DFT results

Q: What does PET-OMat-S (machine-learned potential) give for Li4MgN2 (R-3m)?
A: The elastic constant C44 is 25.70 GPa, the Poisson's ratio (Hill average) is 0.262, the longitudinal speed of sound in a polycrystal is 7.912 km/s, the transverse speed of sound in a polycrystal is 4.492 km/s and the elastic Debye temperature is 669.1 K.